Compound & Symmetry & Method & Result \\
\hline
Cs4 Se1 Te1 & P4/mmm & PBEsol & C33 21.18 GPa; C44 4.09 GPa; Poisson's ratio (Hill) 0.329; polycrystalline longitudinal sound velocity 2.192 km/s; aggregate shear-wave velocity VS 1.107 km/s; ΘD (elastic) 98.92 K \\
Ca2Cu2PAs & P-6m2 & PBEsol & C33 90.98 GPa; C44 42.40 GPa; Poisson's ratio (Hill) 0.226; polycrystalline longitudinal sound velocity 5.546 km/s; aggregate shear-wave velocity VS 3.299 km/s; ΘD (elastic) 410.6 K \\
C6 Mo1 Ti3 Zr2 & P4/mmm & PBEsol & C33 561.9 GPa; C44 169.0 GPa; Poisson's ratio (Hill) 0.218; polycrystalline longitudinal sound velocity 8.992 km/s; aggregate shear-wave velocity VS 5.399 km/s; ΘD (elastic) 801.3 K \\
Cs2NaP & P63/mmc & PBEsol & C33 5.35 GPa; C44 9.72 GPa; highest Γ-point phonon frequency of the simulation cell 180.1 1/cm; Poisson's ratio (Hill) 0.226; polycrystalline longitudinal sound velocity 2.164 km/s; aggregate shear-wave velocity VS 1.287 km/s \\